We ran r2SCAN on amorphous InGaZnO4 (cooled at 3 K/ps) (remark: a learned potential made the glass; sensitive to soft modes) and found that its ionic part of the static dielectric constant is 9.2. We ran HSE06 ΔSCF on r2SCAN+rVV10 geometries on an O atom (in O2; bonded to O, and to C of the surface; accepting an H bond from O) of reacted O2 (turned into CH3O2 (with CH3 from the slab, on Si)) on α-cristobalite SiO2(101) slab terminated by 2.4 Me3SiO and 2.4 OH groups per nm² of surface (θ = 0.61 nm⁻²) (remark: its lab check passed, but had no case like this; one of several forms of this termination; other products may be lower; less sure, as electrons probably drifted into a level that the hole pulls down) and found that its E_B(O 1s) (adsorbate-free surface E_vac = 0, calibrated to one experimental line) is 539.08 eV and its XPS chemical shift of O 1s from the substrate component is 1.85 eV.